DFT results

r²SCAN run on Ag12NiIn3 (P4/mmm, tetragonal), uniaxial strain ε = +2.4% along [001] finished: mean atomic volume = 17.7 Å3/atom
r²SCAN run on Nb4MnCrB4 (P4/m, tetragonal) finished: mean atomic volume = 11.3 Å3/atom
BEEF-vdW run on Ag2Cu5 (R-3m) (remark: doubtful: it includes the strain energy of another functional's geometry) finished: E_f = 0.11 eV/atom
HSE run on BaZnInGa2 (Imm2, orthorhombic) finished: lowest q = 0 optical phonon frequency ν_opt (minus sign if imaginary) = 70.95 cm-1
HSE run on BaSrPBr (R3m) finished: E_f = -1.75 eV/atom
WC run on CdMgS2 (I-42d, tetragonal) finished: harmonic mean of the directional hole effective masses = 0.497 m_e
GGA-PBEsol run on CoPt3 (I4/mmm, tetragonal) finished: length of lattice vector a = 3.821 angstrom, lattice parameter c = 7.696 angstrom, volumetric mass density = 19.04 g/cm3, average nearest-neighbour interatomic distance = 2.702 angstrom
PET-OMat-S (machine-learned potential) run on W3Si5C8 (P3m1) (remark: without LO-TO splitting) finished: top zone-centre optical mode = 841 cm-1
MACE-MPA-0 (machine-learned potential) run on SnB2MoO6 (R-3, rhombohedral) (remark: without LO-TO splitting) finished: top zone-centre optical mode = 1051 cm-1
HISS run on C2H2N2S2 (Pbca), at 1.5 GPa finished: calculated Eg = 4.15 eV
Stillinger-Weber (force field) run on Cd2Zn5Se7 (R3m, rhombohedral) (remark: without LO-TO splitting) finished: top zone-centre optical mode = 328 cm-1
r²SCAN run on Fe4Ir (I4/m, tetragonal), biaxially strained by +2.4% in the (100) plane, cell otherwise fixed finished: calculated Eg = 0.00 eV